[DD-RSH-CAM] orthorhombic perovskite PbZrO3 (Pbam), Li atom occupying a Pb lattice site (Li_Pb), on the 4g site with 4 O neighbours at a mean 2.50 Å: distance from the Li atom to its nearest neighbour, O (charge +3) = 1.96 Å, displacement of the Li atom from the lattice site (charge +3) = 0.78 Å, distance from the Li atom to its nearest neighbour, O (charge -1) = 1.91 Å, displacement of the Li atom from the lattice site (charge -1) = 0.86 Å